DFT results

Crystal	Space group	Case	Functional	Remark	Result
LaYPtGe	Amm2	-	PBEsol	-	min. optical phonon freq. at Γ (imag. as negative) 60.71 cm^-1; electron-phonon coupling constant λ 0.290; 300 K electron mean free path 6.885 nm
Mg3Sc4Rh	P4/mmm	-	SevenNet-l3i5 (machine-learned potential)	without LO-TO splitting	top zone-centre optical mode 228 cm^-1
ordered Si0.5Sn0.5	P63mc	-2% biaxial strain parallel to (0001)	HSE06	-	lattice parameter a 4.161 angstrom; lattice parameter c 28.02 angstrom; ρ_calc 4.643 g/cm³; avg. NN distance rNN 2.567 angstrom; d_min(Sn–first shell) 2.567 angstrom; maximum distance from Sn to its first-shell neighbors 2.606 angstrom
Nb3TiRh2	P4mm	-	PBEsol	-	density of states N(E) averaged over approximately EF ± 0.2 eV 0.960 states/eV per atom; VRH shear modulus G 39.15 GPa; Young's modulus E in the Hill approximation 110.5 GPa; elastic stiffness c11 325.4 GPa; elastic stiffness c12 113.6 GPa; elastic stiffness c13 177.8 GPa